Cu was studied in DFT-PBE, where its elastic constant C44 equals 80.01 GPa, its Poisson's ratio (Hill average) equals 0.338, its longitudinal speed of sound in a polycrystal equals 4.890 km/s, its transverse speed of sound in a polycrystal equals 2.419 km/s and its elastic Debye temperature equals 353.7 K. As measured, Cu (Fm-3m) has a C44 of 75.1 GPa (fcc, single crystal, 298 K), a Poisson's ratio of 0.34 (isotropic), a longitudinal speed of sound of 4.76 km/s (293 K, ultrasonic), a transverse speed of sound of 2325 m/s (fcc) and a Debye temperature of 315 K (3-layer polytype, calorimetric, fitted where Cm = half of 3R).

Within DFT (r2SCAN), SnHfSi$_{2}$O$_{8}$ in Pm (+1% equibiaxial strain in (001)) is found to have a hole mass (harmonic mean over directions) of 1.690 m_e.

Ni$_{2}$CoFe in Pmma (-0.8% equibiaxial strain in (001)) was studied in DFT-PBEsol, where its lattice constant a equals 4.880 Å, its lattice constant b equals 3.447 Å, its lattice constant c equals 4.965 Å, its density equals 9.231 g/cm³, its mean distance to the nearest neighbour equals 2.438 Å and its shortest distance from Co to its first shell of neighbours equals 2.436 Å.

Within vdW-DF-cx, ordered SnHf$_{0.5}$Zr$_{0.5}$O$_{3}$ in P4/mmm (remark: doubtful) is found to have a mean electron mass of 0.25 electron masses.